Simulation summary

Task: estimate the HSEsol result for the (110) surface of Pd4AuCu (space group P4/mmm) (11.7 Å film).
Answer: calculated VBM–CBM gap 0.00 eV

Task: estimate the hybrid DFT (HSE06) result for a (101)-oriented Ag₉Cu surface (space group P4/mmm) (11.3 Å thick) (remark: doubtful: it includes the strain energy of another functional's geometry).
Answer: surface energy per unit area 0.95 J/m^2

Task: estimate the r2SCAN+D3(BJ) result for Pt5PdTe12 (space group C2/m).
Answer: density of states within about 0.4 eV of the Fermi energy 0.359 states/eV per atom

Q: What does DFT (r2SCAN) give for Sr₃Mg₂ (space group P4/mmm)?
A: The formation energy per atom is -0.04 eV atom⁻¹.

Q: What does DFT (r2SCAN) give for a (110)-oriented ScPtAgZn surface (space group F4̄3m) (9.0 Å thick)?
A: The surface energy per unit area is 1.09 J/m^2.

Q: What does DFT (r2SCAN) give for Ga₂Al₄N₃As₃ (space group P3m1)?
A: The density of states within about 0.4 eV of the Fermi energy is 0.064 states/eV per atom.

Q: What does DFT (r2SCAN) give for a (001)-oriented Y₂Pt₂In₃ surface (space group C2/m) (6.8 Å thick)?
A: The vacuum work function is 4.12 eV.

Q: What does HSE06+D3(BJ) give for vanadium at the Hf position (site 1 of 2) in Hf₂Ti₂S₅Se₃ (space group P3m1) (1/8 substitution) (remark: doubtful: the moment doesn't fit the electron count, so bands are partly filled on this k-mesh)?
A: The calculated widest band gap in the vicinity of the Fermi level is 0.382 eV, the calculated ε(lowest unoccupied) − ε(highest occupied) is 0.000 eV, the total spin magnetic moment of the cell is 2 μ_B and the maximum spin magnetic moment on a single atom is 1.832 μ_B.

Task: estimate the BEEF-vdW result for C_N in KTaN₂ (space group I4̄2d) (1/16 substitution).
Answer: total spin magnetic moment of the cell 1 μ_B and maximum spin magnetic moment on a single atom 0.279 μ_B

Task: estimate the PET-MAD-S 1.6+D3(BJ) (machine-learned potential) result for HfSe2 (space group R-3m).
Answer: elastic tensor component C44 6.32 GPa and Poisson's ratio from the Hill-averaged bulk and shear moduli 0.256

Q: What does DFT (r2SCAN) give for Th₂Pd₂In (space group P4/mbm)?
A: The density of states within about 0.4 eV of the Fermi energy is 0.658 states/eV per atom.

Q: What does vdW-DF-cx give for Pt_Sn⁰ in Pt₄GaSn (space group P4/mmm) (simulation box of 24 atoms)?
A: The density of states within about 0.4 eV of the Fermi energy is 0.514 states/eV per atom.

Task: estimate the DFT (r2SCAN) result for Ni_Pd (site 2 of 4) in PtPd₉Bi₂ (space group P4/mmm) (1/18 substitution).
Answer: unit cell dimension a 4.027 Å, unit-cell parameter c 12.04 Å, average bond length at the dopant site (12 nearest neighbors) 2.845 Å and relative change in volume per atom -1.005 %

Q: What does hybrid DFT (HSE06) give for a (100)-oriented CuIn surface (space group I4/m) (14.1 Å thick)?
A: The calculated VBM–CBM gap is 0.00 eV.

Q: What does DFT-PBEsol give for a neutral Ir vacancy in Ru2IrCuAl4 (space group P4/mmm) (32-atom cell)?
A: The density of states within about 0.4 eV of the Fermi energy is 0.319 states/eV per atom.

Task: estimate the HSE06+D3 result for a sheet of La2GeI2 (space group R-3m) (3 layers).
Answer: calculated lowest direct bandgap 0.822 eV

Task: estimate the PET-OMAD-S (machine-learned potential) result for Li₄Mg₄Bi₃As (space group P4̄3m).
Answer: aggregate shear-wave velocity VS 2.243 km/s and θD from elastic constants 256.3 K

Q: What does HSEsol give for a (110)-oriented Ir₃CoSi₂ surface (space group Pmc2₁) (10.4 Å thick) (remark: doubtful: the run may have ended in a false, metastable or unconverged electronic or spin state)?
A: The magnetic moment is 0.32 μ_B/atom.

Q: What does PET-OMat-S (machine-learned potential) give for Sn2SiGe4C (space group Pm)?
A: The V/N is 22.8 Å³/atom.

Task: estimate the hybrid DFT (HSE06) result for S substituting for As (site 1 of 2) in Ga3NPAs (space group Cm) (1 in 6) (remark: doubtful: it includes the strain energy of another functional's geometry).
Answer: energy of substitution -0.05 eV

Task: estimate the DFT-PBEsol result for Cdᵢ⁰ in CdHg₅STe₅ (space group Cm) (relative to the pure elements, supercell of 36 atoms) (remark: doubtful: a label or description may not fit the structure that was computed).
Answer: defect formation enthalpy ΔHf 0.74 eV

Task: estimate the r2SCAN+SOC result for Pt_Te⁰ (site 1 of 2) in ordered PtSe₁.₂Te₀.₈ (space group P1̄) (simulation box of 30 atoms).
Answer: density of states within about 0.4 eV of the Fermi energy 0.253 states/eV per atom

Task: estimate the DFT (r2SCAN) result for a neutral N vacancy in GaN (space group P42/mnm) (32-atom cell).
Answer: mean outward relaxation of the nearest neighbours around the defect -0.057 Å and displacement d_max of the most displaced host atom 0.112 Å

Task: estimate the DFT (r2SCAN) result for Pb substituting for In (next to 5 In and 6 Pd) in PdIn (space group C2/m) (1 in 15).
Answer: energy of substitution 0.65 eV